Calculated properties

## W(NtBu)2(NMe2)2 adsorbed on fluorinated bixbyite Y2O3(111), with 3.1 bridging F per nm², molecularly adsorbed at 0.52 per nm²
r2SCAN+rVV10 results
remark: not checked against measurements
ΔE_ads (negative means binding): -2.29 eV

## clean InP(110), reaction As (adatom) + P (top layer) → As (top layer) + P (adatom) (an adatom's exchange into the top layer), 1.47 nm² cell
rev-vdW-DF2//r2SCAN+rVV10 results
remark: not checked against measurements
energy of reaction: 0.13 eV

## wurtzite gallium nitride (space group P6_3mc), complex of a Fe-on-Ga substitution and a Be interstitial defect, charge +1, spin 2, about Cs symmetry, nucleus: Fe with 4 N at 1.93 to 2.19 Å and 1 Be at 2.24 Å, part of the defect and with the most spin
PBEsol on HSE06 geometries results
remark: transition-metal guests' couplings missed their lab check; the orbital term is left out, and may be large
isotropic hyperfine constant a of iron-57: -2.87 MHz
axial component T of the ⁵⁷Fe hyperfine tensor (A∥ = a_iso + 2T): 4.63 MHz

## alpha-quartz GeO2 (space group P3121), Mg on Ge's site, charge +1, spin 3/2, about C2 symmetry, nucleus: Mg with 4 O at 1.90 to 1.97 Å, part of the defect, 1.97 Å from the atom with the most spin
r2SCAN on HSE06 geometries results
remark: a lower, rearranged state exists; the ground state is unsure; the isotropic part lacks core polarization
²⁵Mg Fermi contact term a_iso: 4.23 MHz
axial component b of the ²⁵Mg hyperfine tensor (A∥ = A_iso + 2b): -0.05 MHz

## amorphous ternary oxide containing gallium and zinc in a mole ratio of 5 to 1, O atom (of those within 4 Å) whose 1s level changes most at an O vacancy holding one H (charge +1)
LAK on r2SCAN geometries results
remark: such values missed their lab check; a learned potential made the glass; some sites include a lasting rearrangement of the glass
average absolute ¹⁷O quadrupole coupling constant C_Q for 24 sites: 4.77 MHz
minimum absolute nuclear quadrupole coupling constant C_Q of oxygen-17 among 24 sites: 2.75 MHz
greatest magnitude of C_Q = e²qQ/h for ¹⁷O among 24 sites: 6.49 MHz
variability (1 SD) in the magnitude of the ¹⁷O QCC (C_Q) across 24 sites: 0.90 MHz
average absolute ¹⁷O quadrupole coupling constant C_Q for the 9 sites where O is bonded to 2 Ga and 1 Zn: 4.74 MHz
mean ¹⁷O abs(C_Q), 12 sites bonded to 3 Ga: 5.02 MHz

## silicon carbide (SiC) (space group P6_3mc), O_C at an a-type edge threading dislocation, 4H polytype, b = 1/3⟨11-20⟩, line direction [0001], slip plane (1-100), lowest-energy core found, defect spacing 10.1 Å along the line
HSE06 on r2SCAN geometries results
remark: not checked against measurements
thermodynamically stable defect charge state at the core, midgap Fermi level: 0.00 e
most stable charge state in the bulk with the Fermi level at mid-gap: 2 e
+1/0 charge-state transition energy at the dislocation core, referenced to the bulk valence band edge: 1.13 eV
charge transition level ε(+2/+1) in the bulk, relative to the VBM: 2.12 eV
charge transition level ε(+1/0) in the bulk, relative to the VBM: 2.31 eV

## amorphous ternary oxide containing indium and zinc in a mole ratio of 1 to 1, Zn atom (neighbours O at 1.97, 2.04 and 2.04 Å; H at 1.58 Å; nearest metal Zn at 2.76 Å; 1.58 Å from the defect) at an O vacancy holding one H (charge -1; as H on metal; the missing O was bonded to 1 In and 2 Zn; nearest metals Zn at 1.8 Å, In at 2.4 Å, Zn at 2.4 Å, In at 3.4 Å and Zn at 3.7 Å)
r2SCAN meta-GGA results
remark: not checked against measurements; a learned potential made the glass; it may ionize in a larger cell; metals trap two of the electrons, and in HSE06 such forms are almost never as stable as charge +1; without the cell's charged background, about 0.2 eV higher per unit of positive charge; with the core hole its sign may differ
initial-state Zn 1s core-level shift (CLS) from the mean Zn binding energy in the defect-free film: 0.67 eV
Zn 1s BE shift (initial state only, same atom, defective minus pristine): 0.91 eV

## free-standing (010) slab of polar orthorhombic (Pca21) Hf0.5Zr0.5O2 with 6 cation layers, polarization along the c axis, alternating Hf/Zr layers, coverage of 2 H2O per 27 Å² on each surface
HSE06 on r2SCAN+rVV10 geometries results
remark: not checked against measurements
E_form from bulk monoclinic P21/c and free molecular H2O at 0 K: 48.8 meV per cation

## elementary step *SiFI3 → *SiI3 + *F on the Si/Ti-terminated (131) facet of TiSi2 (C54 structure, a < b < c)
harmonic transition-state theory on RPBE//rev-vdW-DF2 results
remark: an adsorbate has partly split; close to its periodic image, so may depend on the cell's size; the path may rise further; it probably has a faster way to split; only an estimate, as no saddle converged
lg(k_fwd/s⁻¹) at 200 °C: 5.0
lg(k_fwd/s⁻¹) at 300 °C: 6.3
lg(k_fwd/s⁻¹) at 400 °C: 7.1

## amorphous InGaZnO_x (In/Ga/Zn molar ratio 4/1/1), In atom (bonded to 6 O at 2.14 to 2.25 Å), sample 5, generated by quenching, no defect introduced
LAK on r2SCAN geometries results
remark: such values missed their lab check, which had only other elements; a learned potential made the glass
C_Q(¹¹⁵In): 150 MHz

## amorphous InGaZnO_x (In/Ga/Zn molar ratio 1/1/4), O atom (neighbours Ga at 1.87 Å (which has 4 O), Zn at 1.96 Å (4 O), In at 2.07 Å (4 O); 3.14 Å from the defect) at interstitial H (charge -1; as H on metal; nearest metals Zn at 1.9 Å, In at 1.9 Å, Zn at 2.2 Å, Zn at 2.5 Å and Zn at 3.2 Å)
r2SCAN meta-GGA results
remark: not checked against measurements; a learned potential made the glass; usually not the lowest form at this charge; includes a lasting rearrangement of the glass; without the cell's charged background, about 0.2 eV higher per unit of positive charge; with the core hole its sign may differ
initial-state O 1s core-level shift (CLS) from the mean O binding energy in the defect-free film: -0.09 eV
O 1s BE shift (initial state only, same atom, defective minus pristine): -0.56 eV

## amorphous ternary oxide containing gallium and zinc in a mole ratio of 2 to 1, O atom (bonded to 2 Ga and 1 Zn; 2.35 Å from the defect) at interstitial H (charge -1; as H on metal; nearest metals Ga at 1.6 Å, Ga at 2.0 Å, Ga at 2.5 Å, Ga at 3.1 Å and Zn at 3.4 Å)
LAK on r2SCAN geometries results
remark: such values missed their lab check; a learned potential made the glass; usually not the lowest form at this charge
electric quadrupole coupling constant C_Q of the O-17 nucleus: 4.91 MHz

## C-doped tetragonal (P42/nmc) ZrO2 with C on 3.12% of anion sites and charge-compensating O vacancies on 3.12% of O sites, fully relaxed Zr32C2O60 supercell
DFT-LDA results
remark: not checked against measurements
mean optical dielectric constant: 5.92

## TaN (space group P-62m), interstitial Be
optB86b-vdW on r2SCAN geometries results
remark: not checked against measurements; may not be converged with the cell's size
solution energy of Be relative to bulk Be: 4.66 eV

## adsorbate-free Cu(100), C atom (bonded to 3 H and N; one of 2 alike) of intact adsorbed SiMe3(NMe2), adsorption density 0.99 nm⁻²
RPBE ΔSCF on r2SCAN+rVV10 geometries results
remark: its lab check passed, but had no case like this
C 1s binding energy (referenced to the Fermi level, calibrated to one measured line): 285.71 eV

## hydroxylated α-Al2O3(0001) with 15.3 bridging OH/nm², reaction O-H* + VOCl3 → O-VOCl2* + HCl (first ligand exchange), surface cell area 1.37 nm²
HSE06-D3(BJ)//r2SCAN+rVV10 results
remark: r2SCAN+rVV10 missed its lab check on barriers; a higher saddle may lie on the way; the saddle covers only a later part of the step; the saddle covers only part of the step
energy barrier of the reverse surface reaction, from adsorbed products: 0.32 eV